First-principles data

TASK on r²SCAN geometries gives Zn-site-doped InGaZnO4 (R3m, Ge/(Ge + Zn) = 4 at.%, N_Ge = 4.9×10²⁰ cm⁻³) (layered Ga/Zn ordering, periodically repeated neutral impurities, r2SCAN lattice of the pure host crystal, spin-orbit coupling not included) (remark: not checked against measurements) a band velocity relative to the undoped band's (corrected for the array's band folding, at the Fermi surface) of 1.07, a spectral weight kept by the unfolded band (at the Fermi surface) of 95 %, a share of the band on Ge (at the Fermi surface) of 1.1 % and a share of the band on the replaced atom before doping (at the Fermi surface) of 0.3 %. TASK on r²SCAN geometries predicts that bulk ZnTe (F-43m) in which Sb substitutes for 6.25% of the Te (N_Sb = 1.1×10²¹ cm⁻³) (ordered neutral dopants, r2SCAN+rVV10 lattice parameters of the pristine host, spin-orbit coupling neglected) (remark: not checked against measurements; the mass is rough, as the band is strongly mixed) has a band velocity relative to the undoped band's (corrected for the array's band folding, at the Fermi surface) of 1.02. TASK on r²SCAN geometries predicts that the F-43m InP host with calcium incorporated at 3.12% of the indium lattice positions (6.1×10²⁰ cm⁻³) (ordered neutral dopants, r2SCAN+rVV10 lattice parameters of the pristine host, spin-orbit coupling neglected) (remark: not checked against measurements) has a band velocity relative to the undoped band's (corrected for the array's band folding, at the Fermi surface) of 0.82, a spectral weight kept by the unfolded band (at the Fermi surface) of 86 %, a share of the band on Ca (at the Fermi surface) of 2.2 % and a share of the band on the replaced atom before doping (at the Fermi surface) of 0.8 %. LAK on r²SCAN+rVV10 geometries gives 2H-phase MoS2 (P63/mmc) with 1.56% As-for-S substitution (dopant concentration 5.8×10²⁰ cm⁻³) (neutral dopants periodically arranged in the layered bulk, cell fixed to the undoped r2SCAN+rVV10 one, spin-orbit interaction omitted) (remark: not checked against measurements) a band velocity relative to the undoped band's (corrected for the array's band folding, at the Fermi surface) of 0.96, a spectral weight kept by the unfolded band (at the Fermi surface) of 89 %, a share of the band on As (at the Fermi surface) of 2.9 % and a share of the band on the replaced atom before doping (at the Fermi surface) of 0.5 %.